Computed values

When Ba5 Bi2 O10 (space group Cc) is calculated with r²SCAN, the √⟨u_a²⟩ of Ba at 298 K is 0.116 Å, the r.m.s. amplitude of vibration of barium parallel to the b axis at 298 K is 0.109 Å, the rms vibrational amplitude of barium in the c direction at 298 K is 0.109 Å, the √⟨u_a²⟩ of Bi at 298 K is 0.085 Å, the r.m.s. amplitude of vibration of bismuth parallel to the b axis at 298 K is 0.083 Å and the rms vibrational amplitude of bismuth in the c direction at 298 K is 0.075 Å. We ran r²SCAN on Ag1 Cu1 In2 S8 Sn2 (space group Imm2) and found that its √⟨u_a²⟩ of Ag at 298 K is 0.117 Å, its r.m.s. amplitude of vibration of silver parallel to the b axis at 298 K is 0.140 Å, its rms vibrational amplitude of silver in the c direction at 298 K is 0.127 Å, its √⟨u_a²⟩ of Cu at 298 K is 0.116 Å, its r.m.s. amplitude of vibration of copper parallel to the b axis at 298 K is 0.175 Å and its rms vibrational amplitude of copper in the c direction at 298 K is 0.137 Å. We ran r2SCAN+U on CoSb2O6 (cobalt antimonate) (space group P4_2/mnm) and found that its rms vibrational amplitude of cobalt in the c direction at 298 K is 0.054 Å, its √⟨u_⊥c²⟩ of Co at 298 K is 0.068 Å, its rms vibrational amplitude of antimony in the c direction at 298 K is 0.046 Å, its √⟨u_⊥c²⟩ of Sb at 298 K is 0.053 Å, its rms vibrational amplitude of oxygen in the c direction at 298 K is 0.063 Å and its √⟨u_⊥c²⟩ of O at 298 K is 0.078 Å. When In4 S9 Sb2 (space group P-3c1) is calculated with r²SCAN, the rms vibrational amplitude of indium in the c direction at 298 K is 0.117 Å, the √⟨u_⊥c²⟩ of In at 298 K is 0.114 Å, the rms vibrational amplitude of antimony in the c direction at 298 K is 0.121 Å, the √⟨u_⊥c²⟩ of Sb at 298 K is 0.125 Å, the rms vibrational amplitude of sulfur in the c direction at 298 K is 0.117 Å and the √⟨u_⊥c²⟩ of S at 298 K is 0.109 Å. We ran r²SCAN on As1 Na1 S2 (space group P2_1/c) and found that its √⟨u_a²⟩ of S at 298 K is 0.149 Å, its r.m.s. amplitude of vibration of sulfur parallel to the b axis at 298 K is 0.138 Å and its rms vibrational amplitude of sulfur in the c direction at 298 K is 0.140 Å. When FeB-type LaCu is calculated with r²SCAN, the √⟨u_a²⟩ of La at 298 K is 0.121 Å, the r.m.s. amplitude of vibration of lanthanum parallel to the b axis at 298 K is 0.109 Å, the rms vibrational amplitude of lanthanum in the c direction at 298 K is 0.121 Å, the √⟨u_a²⟩ of Cu at 298 K is 0.132 Å, the r.m.s. amplitude of vibration of copper parallel to the b axis at 298 K is 0.113 Å and the rms vibrational amplitude of copper in the c direction at 298 K is 0.127 Å. When Cs2 Pa1 Rb1 Se4 (space group P2/m) is calculated with r2SCAN+rVV10, the √⟨u_a²⟩ of Cs at 298 K is 0.279 Å, the r.m.s. amplitude of vibration of cesium parallel to the b axis at 298 K is 0.166 Å, the rms vibrational amplitude of cesium in the c direction at 298 K is 0.266 Å, the √⟨u_a²⟩ of Rb at 298 K is 0.116 Å, the r.m.s. amplitude of vibration of rubidium parallel to the b axis at 298 K is 0.139 Å and the rms vibrational amplitude of rubidium in the c direction at 298 K is 0.165 Å. We ran r²SCAN on B1 Ba1 Bi1 O4 (space group Pnma) and found that its √⟨u_a²⟩ of Ba at 298 K is 0.093 Å, its r.m.s. amplitude of vibration of barium parallel to the b axis at 298 K is 0.098 Å, its rms vibrational amplitude of barium in the c direction at 298 K is 0.086 Å, its √⟨u_a²⟩ of Bi at 298 K is 0.094 Å, its r.m.s. amplitude of vibration of bismuth parallel to the b axis at 298 K is 0.082 Å and its rms vibrational amplitude of bismuth in the c direction at 298 K is 0.097 Å.